At the HSE06@PBE level, the (110) surface of pyrite-type MgTe2 (7.4 Å slab) shows an electron affinity of 3.6 eV.
According to r2SCAN, the (100) surface of tetragonal Fr5HF4 (I4/m) (9.7 Å slab) has an electron affinity of 0.4 eV.